With hybrid DFT (HSE06), we obtain for TlCuHfS3 [Cmcm] a formation enthalpy of -1.1 eV atom⁻¹.

Calculations on MgRuGa [Amm2] with DFT (PBEsol) yield a formation enthalpy of -0.2 eV atom⁻¹.

With hybrid DFT (HSE06), we obtain for Al2PAs [Pca21] a formation enthalpy of -0.5 eV atom⁻¹.

Calculations on Cd2Zn8Se7STe2 [C2] with DFT (LDA) (remark: doubtful: it includes the strain energy of another functional's geometry) yield a formation enthalpy of -0.5 eV atom⁻¹.

With MACE-MPA-0+D3(BJ) (machine-learned potential), we obtain for Mg2Zn3S4O [C2] a formation enthalpy of -1.3 eV atom⁻¹.

Calculations on Al4Ga2PN5 [C2] with optB88-vdW (remark: doubtful: it includes the strain energy of another functional's geometry) yield a formation enthalpy of -0.8 eV atom⁻¹.

With hybrid DFT (HSE06), we obtain for NiCu2Al2 [Cm] (remark: doubtful: it includes the strain energy of another functional's geometry) a formation enthalpy of -0.3 eV atom⁻¹.

With DFT (PBEsol), we obtain for Pd2SnP [Pnma] a formation enthalpy of -0.5 eV atom⁻¹.

With hybrid DFT (HSE06), we obtain for Nb2W3Mo4 [P-3m1] (remark: doubtful: it includes the strain energy of another functional's geometry) a formation enthalpy of -0.1 eV atom⁻¹.

With hybrid DFT (HSE06), we obtain for Rb2WClI3Br2 [Cm] (remark: doubtful: it includes the strain energy of another functional's geometry) a formation enthalpy of -1.0 eV atom⁻¹.

With DFT (LDA), we obtain for Ti5In2Sn [I4/mmm] (remark: doubtful: it includes the strain energy of another functional's geometry) a formation enthalpy of -0.3 eV atom⁻¹.

With hybrid DFT (HSE06), we obtain for CoRu5Ni6Cu3 [P31m] (remark: doubtful) a formation enthalpy of 0.1 eV atom⁻¹.